At the r²SCAN+rVV10 with HSE06 band edges level, S on Mo's site in 2H-MoS2 in P63/mmc (remark: The perfect crystal gains by a distortion that a defect or a carrier set off in another calculation, so it is probably unstable at 0 K, and these numbers are for the undistorted form) shows a unpaired electrons (charge 0) of 0.00 and a unpaired electrons (charge -1) of 1.

At the DFT-r2SCAN level, the (110) surface of β-Zn2P2O7 in C2/m (ending in 2 O over Zn, from the bulk band edges) shows an ionization potential of 7.68 eV.

According to r²SCAN with HSE06 band edges, a Mg dopant on an Y site in O6SbSr2Y in P21/c has an emission width at 300 K (electron capture at charge 0) of 0.68 eV.

At the r²SCAN with HSE06 band edges level, a vacancy on the N sublattice in Ca2NF (calcium nitride fluoride) in Fd-3m (at the defect's most favorable μ limit) shows a formation energy with Fermi level in mid gap of 0.15 eV.